First-principles data

TaNb2VO8 (space group C222) | PBEsol (remark: doubtful: the cell and its end members may not have kept one structure) | energy of mixing from Nb3VO8 and Ta3VO8 in the C222 structure: -1.149 meV/atom